Compound; Symmetry; Functional; Result
Sc2SnTe5; C2/m; r²SCAN+rVV10; "density 5.58 g/cm³; energy above competing phases 70 meV/atom; cohesive energy 3.96 eV/atom; states at Fermi level 0.26 per eV per atom"
AgCoMoSiVZn; Pm; r²SCAN; "density 8.07 g/cm³; energy above competing phases 163 meV/atom; cohesive energy 4.17 eV/atom; states at Fermi level 0.42 per eV per atom"
As3CuMn3Ra2Te; P4/nmm; r²SCAN; "density 6.86 g/cm³; energy above competing phases 63 meV/atom; cohesive energy 3.64 eV/atom"
BrOSc; R-3m; r²SCAN+D4; "density 4.37 g/cm³; energy above competing phases 12 meV/atom"